First-principles data

DFT (PBEsol) gives MoP in P63/mmc, No. 194 (at a (0001) biaxial strain of +1%) a DOS within ~0.4 eV of EF of 0.414 states/eV per atom.